Calculated properties

| compound | system | theory | remark | total spin magnetic moment (q = 0) [μ_B] | H–O bond length, the shortest bond of the H atom, in charge state 0 [Å] | q<sub>IAO</sub>(H), charge state 0 [e] | largest atomic Hirshfeld spin population, on Si, charge state 0 [μ_B] |
|---|---|---|---|---|---|---|---|
| H interstitial near the SiO<sub>2</sub>/4H-SiC(11-20) interface | 2.2 Å from interface 1 in a-SiO<sub>2</sub>, bonded to 1 O for q = +1 and to 1 O for q = -1 | DFT-HSE06 | one site in one model; the defect moves or rebonds away from this site; the H stays a proton, with its electrons on the stack's own atoms | 1 | 0.964 | 0.41 | 0.55 |